{"formula": "TaZr2Se6", "sg": "C2/m, no. 12", "xc": "r²SCAN+rVV10", "interband contribution to ε2 at 0.5 eV": 3.5, "interband contribution to ε2 at 0.75 eV": 1.1, "interband contribution to ε2 at 1 eV": 1.3, "interband contribution to ε2 at 1.25 eV": 5.5, "interband contribution to ε2 at 1.5 eV": 7.9, "interband contribution to ε2 at 2 eV": 15}
{"formula": "InCo8Hf3", "sg": "P3m1, no. 156", "xc": "r2SCAN meta-GGA", "nearest-neighbour Co–Co distance [Å]": 2.39, "shortest Hf–Co distance [Å]": 2.80, "shortest Co–In distance [Å]": 2.84}
{"formula": "ScNi3CuB", "sg": "P6/mmm", "xc": "r2SCAN meta-GGA", "unscreened plasma energy of the conduction electrons [eV]": 4.52, "smallest eigenvalue of the unscreened plasma frequency tensor [eV]": 3.76, "lowest plasmon frequency [eV]": 14.24, "plasmonic FOM (−Re ε/Im ε) at 633 nm": 0.58, "fraction of incident sunlight absorbed by an opaque specimen [%]": 36, "T_vis of a 10 nm film [%]": 29}
{"formula": "USrNa2Br8", "sg": "P2/m, no. 10", "xc": "r²SCAN+U", "energy above hull (E_hull) [meV/atom]": 44, "density [g/cm^3]": 3.98}